When Zr3SnN in Cmcm is calculated with PBEsol, the bulk elastic modulus is 146 GPa.
We ran r2SCAN+rVV10 on Zn substituting for Ga in YGaAl2N4 in Pm (1 in 4) and found that its total magnetization of the cell is 1 Bohr magnetons and its max. atomic spin moment ms is 0.206 Bohr magnetons.
When a substitutional Sb impurity at the Cd site in CdCu2SiS4 in Pmn2_1 (1/4 substitution) is calculated with r2SCAN, the total magnetization of the cell is 1 Bohr magnetons and the max. atomic spin moment ms is 0.283 Bohr magnetons.
We ran r2SCAN on the (010) surface plane of cesium tin fluoride in Pnma (4.5-Å-thick slab) and found that its calculated bandgap energy is 4.76 eV.